Simulation summary

Calculations on orthorhombic CaTiO3 [Pnma] (gap: G0W0, wavelength: 589, thickness: 500) with r²SCAN with independent particles and G0W0's gap, where absorption reaches 1 per μm yield a photon energy at which absorption reaches 1 per μm of 4.29 eV.
With r²SCAN+rVV10 with independent particles and HSE06's gap, where absorption reaches 1 per μm, we obtain for 2H-SnS2 [P-3m1] (remark: by direct transitions alone, 0.45 eV above the indirect gap) a photon energy at which absorption reaches 1 per μm of 2.77 eV.
With r²SCAN+rVV10 with independent particles and r²SCAN+rVV10's gap, where absorption reaches 1 per μm, we obtain for BiSeBr [Pmn21] (remark: by direct transitions alone, 0.25 eV above the indirect gap) a photon energy at which absorption reaches 1 per μm of 1.79 eV.
With r²SCAN+rVV10 with independent particles and HSE06's gap, where absorption reaches 1 per μm, we obtain for rhombohedral K2Sn2O3 [R-3m] (gap: HSE06, wavelength: 589, thickness: 500) a photon energy at which absorption reaches 1 per μm of 1.66 eV.
Calculations on Li3AgTe4 [Pnma] with r²SCAN+rVV10 with independent particles and HSE06's gap, where absorption reaches 1 per μm (remark: by direct transitions alone, 0.21 eV above the indirect gap) yield a photon energy at which absorption reaches 1 per μm of 1.80 eV.
Calculations on RbSnI3 [R3c] with r²SCAN+rVV10 with independent particles and HSE06's gap, where absorption reaches 1 per μm yield a photon energy at which absorption reaches 1 per μm of 1.22 eV.
Calculations on CsZnPO4 [Pnma] with r²SCAN+rVV10 with independent particles and HSE06's gap, where absorption reaches 1 per μm (remark: 0.79 eV above the gap) yield a photon energy at which absorption reaches 1 per μm of 6.88 eV.
With r²SCAN+rVV10 with independent particles and HSE06's gap, where absorption reaches 1 per μm, we obtain for LuNbN2 [P63/mmc] (remark: by direct transitions alone, 0.08 eV above the indirect gap) a photon energy at which absorption reaches 1 per μm of 0.74 eV.
Calculations on Na2PdTe2 [Cmc21] (gap: own, wavelength: 2000, thickness: 500) with r²SCAN with independent particles and r²SCAN's gap, where absorption reaches 1 per μm (remark: by direct transitions alone, 0.53 eV above the indirect gap) yield a photon energy at which absorption reaches 1 per μm of 1.22 eV.
With r²SCAN with independent particles and r²SCAN's gap, where absorption reaches 1 per μm, we obtain for MgNiP2 [P21/c] (remark: by direct transitions alone, 0.35 eV above the indirect gap) a photon energy at which absorption reaches 1 per μm of 0.64 eV.
Calculations on α-PbO2-type SnO2 [Pbcn] (gap: HSE06, wavelength: 589, thickness: 500) with r²SCAN with independent particles and HSE06's gap, where absorption reaches 1 per μm yield a photon energy at which absorption reaches 1 per μm of 3.28 eV.
With r²SCAN+rVV10 with independent particles and HSE06's gap, where absorption reaches 1 per μm, we obtain for Li2CaTeI2 [R3m] (remark: by direct transitions alone, 0.58 eV above the indirect gap) a photon energy at which absorption reaches 1 per μm of 4.22 eV.
With r²SCAN with independent particles and HSE06's gap, where absorption reaches 1 per μm, we obtain for CsNb2HO5 [Pna21] (gap: HSE06, wavelength: 589, thickness: 500) a photon energy at which absorption reaches 1 per μm of 3.77 eV.
With r²SCAN+rVV10 with independent particles and HSE06's gap, where absorption reaches 1 per μm, we obtain for Si3Cl4F4 [P1] (remark: by direct transitions alone, 0.03 eV above the indirect gap) a photon energy at which absorption reaches 1 per μm of 2.90 eV.
With r²SCAN+rVV10 with independent particles and HSE06's gap, where absorption reaches 1 per μm, we obtain for GaSn2Br5 [P-1] (remark: by direct transitions alone, 0.17 eV above the indirect gap) a photon energy at which absorption reaches 1 per μm of 3.28 eV.
With r²SCAN+rVV10 with independent particles and HSE06's gap, where absorption reaches 1 per μm, we obtain for InSn2Cl5 [I4/mcm] a photon energy at which absorption reaches 1 per μm of 3.65 eV.
Calculations on IrSi3As3 [Cm] (gap: HSE06, wavelength: 589, thickness: 500) with r²SCAN+rVV10 with independent particles and HSE06's gap, where absorption reaches 1 per μm (remark: by direct transitions alone, 0.52 eV above the indirect gap) yield a photon energy at which absorption reaches 1 per μm of 2.07 eV.
With an independent-particle absorption spectrum (r²SCAN+rVV10, shifted to HSE06's gap), we obtain for K2Na2BeP2 [R-3m] (remark: by direct transitions alone, 0.92 eV above the indirect gap) a photon energy at which absorption reaches 1 per μm of 2.72 eV.
Calculations on SiP2OF2 [P-1] with r²SCAN+rVV10 with independent particles and HSE06's gap, where absorption reaches 1 per μm (remark: by direct transitions alone, 0.10 eV above the indirect gap) yield a photon energy at which absorption reaches 1 per μm of 1.52 eV.
With r²SCAN with independent particles and r²SCAN's gap, where absorption reaches 1 per μm, we obtain for SrGaSbO [P63mc] (remark: by direct transitions alone, 0.34 eV above the indirect gap) a photon energy at which absorption reaches 1 per μm of 1.74 eV.
Calculations on LiIn2P2 [R-3m] with r²SCAN+rVV10 with independent particles and r²SCAN+rVV10's gap, where absorption reaches 1 per μm yield a photon energy at which absorption reaches 1 per μm of 1.24 eV.
Calculations on ZrSnS4 [P-3m1] (gap: HSE06, wavelength: 589, thickness: 500) with r²SCAN+rVV10 with independent particles and HSE06's gap, where absorption reaches 1 per μm (remark: by direct transitions alone, 0.74 eV above the indirect gap) yield a photon energy at which absorption reaches 1 per μm of 2.50 eV.
Calculations on LuAs2P3 [P21/m] (gap: G0W0, wavelength: 1064, thickness: 500) with r²SCAN with independent particles and G0W0's gap, where absorption reaches 1 per μm (remark: by direct transitions alone, 0.44 eV above the indirect gap) yield a photon energy at which absorption reaches 1 per μm of 1.05 eV.
Calculations on NaMgSb [P4/nmm] with r²SCAN+rVV10 with independent particles and r²SCAN+rVV10's gap, where absorption reaches 1 per μm (remark: by direct transitions alone, 0.51 eV above the indirect gap) yield a photon energy at which absorption reaches 1 per μm of 1.97 eV.
With r²SCAN with independent particles and G0W0's gap, where absorption reaches 1 per μm, we obtain for LiTaMoO6 [P21/c] (gap: G0W0, wavelength: 285, thickness: 500) (remark: by direct transitions alone, 0.10 eV above the indirect gap) a photon energy at which absorption reaches 1 per μm of 3.86 eV.
Calculations on CdSiSe2S [C2/m] with r²SCAN with independent particles and HSE06's gap, where absorption reaches 1 per μm (remark: 0.39 eV above the gap) yield a photon energy at which absorption reaches 1 per μm of 3.54 eV.
Calculations on In4Te3 [Pnnm] with r²SCAN+rVV10 with independent particles and HSE06's gap, where absorption reaches 1 per μm yield a photon energy at which absorption reaches 1 per μm of 0.51 eV.
Calculations on RbICl [I4/mmm] (gap: HSE06, wavelength: 589, thickness: 500) with r²SCAN+rVV10 with independent particles and HSE06's gap, where absorption reaches 1 per μm (remark: by direct transitions alone, 0.67 eV above the indirect gap) yield a photon energy at which absorption reaches 1 per μm of 3.50 eV.
Calculations on Al2WO6 [P-31m] with r²SCAN+rVV10 with independent particles and G0W0's gap, where absorption reaches 1 per μm (remark: by direct transitions alone, 0.45 eV above the indirect gap) yield a photon energy at which absorption reaches 1 per μm of 4.60 eV.
Calculations on CaTa2O6 [Pm-3] with r²SCAN with independent particles and G0W0's gap, where absorption reaches 1 per μm yield a photon energy at which absorption reaches 1 per μm of 4.51 eV.
With r²SCAN+rVV10 with independent particles and HSE06's gap, where absorption reaches 1 per μm, we obtain for GaSbO4 [P21/c] (remark: 0.68 eV above the gap) a photon energy at which absorption reaches 1 per μm of 3.84 eV.
With r²SCAN+rVV10 with independent particles and HSE06's gap, where absorption reaches 1 per μm, we obtain for Na4ZnPCl3 [P4/nmm] (remark: 0.33 eV above the gap) a photon energy at which absorption reaches 1 per μm of 2.36 eV.